First-principles data

IrCo3Si4 [R3], Fe substituting for Ir, 1 in 4
functional: PBEsol
substitution energy E_sub: 0.0 eV

2H-TaS₂, 2D sheet, number of layers: 1
functional: PBE+D3(BJ)
mean nearest-neighbour (NN) spacing: 2.474 Å
out-of-plane distance between the outermost atoms: 3.139 Å
lattice parameter along the a axis: 3.312 Å

tetragonal GaAlCu₂Se₄ [I4̄], neutral Cu antisite on the Al site, 40-atom supercell, elemental reference states
functional: LDA
remark: doubtful: it includes the strain energy of another functional's geometry
E_form: 2.2 eV

CsAuICl2 [Fmmm]
functional: PBE
volume: 38 Å^3/atom

orthorhombic In₃PAsSb(010) surface [Imm2], thickness t = 8.9 Å
functional: PBE
γ_surf: 0.4 J m-2

HfSnTe2S2 [P2/m]
functional: LDA
remark: doubtful: it includes the strain energy of another functional's geometry
ΔHf: -0.7 eV atom⁻¹

trigonal GaSc₂N₃(101̄0) surface [P3̄m1], thickness t = 8.1 Å
functional: PBE
E_vac − E_CBM: 3.4 eV

GaAl2N3 [P3m1], (11-20) surface, 7.8 Å film
functional: PBEsol
ionization energy: 5.6 eV

tetragonal ordered Mg₀.₅Cd₀.₅O [P4/mmm]
functional: PBEsol
bulk modulus B: 151 GPa

CuAl [P4/mmm], (110) surface, 6.2 Å film
functional: RPBE+D3
electronic density of states near the Fermi level (within about 0.2 eV): 0.418 states/eV per atom

trigonal TiO₂ [P3₂21]
functional: PBEsol
ρ: 2.244 g/cc
lattice parameter along the a axis: 5.713 Å
c-axis length: 6.274 Å
mean bond length at the Ti site for 4-fold coordination: 1.808 Å
measured: TiO2 (tetragonal): density = 4.25 g/cm³ (theoretical (fully dense))

rhombohedral InSe [R3m], 2D sheet, 2-layer slab
functional: PBE+D3
ionization energy: 5.6 eV

cubic SnBaO₃
functional: PBE
ρ: 6.940 g/cc
mean nearest-neighbour (NN) spacing: 2.260 Å
lattice parameter along the a axis: 4.175 Å
mean bond length at the Ba site for 5-fold coordination: 2.952 Å
measured: density = 7.238 g/cm³, a = 4.108 Å (cubic perovskite)

hexagonal WN(112̄0) surface [P6̄m2], thickness t = 8.5 Å
functional: LDA
electronic density of states near the Fermi level (within about 0.2 eV): 0.528 states/eV per atom

hexagonal MoTiN₂ [P6̄]
functional: r2SCAN
electronic density of states near the Fermi level (within about 0.4 eV): 0.162 states/eV per atom

LuF3 [P-3m1], (10-10) surface, 10.1 Å film
functional: PBE
E_vac − E_CBM: 2.2 eV